* ordinary Ge-Si bond near the interface of SiO2 with Ge(001), 0.2 Å into the amorphous SiO2 from interface 2, at a site bonded to 2 Ge + 1 O + 1 Si, Fermi level at the VBM of Ge: r2SCAN (remark: one site in one model; a lower state of another sort isn't counted; not checked against measurements) formation energy from the neutral site as built, charge 0 0.00 eV
* regular Si atom (as a self-trapping site) near the interface of La-doped HfO2/SiO2 on Si(001), 0.6 Å into the amorphous HfO2 from interface 2, the first interface of SiO2 with HfO2, at a site bonded to 4 O, Fermi level at the VBM of Si: HSE06 (remark: one site in one model; not checked against measurements) formation energy from the neutral site as built, charge 0 0.00 eV
* regular O atom (as a self-trapping site) near the interface of SiO2 on Si3N4, 2.5 Å into the amorphous SiO2 from interface 1, at a site bonded to 2 Si, Fermi level at the VBM of amorphous Si3N4: r2SCAN (remark: one site in one model; not checked against measurements) formation energy from the neutral site as built, charge 0 0.00 eV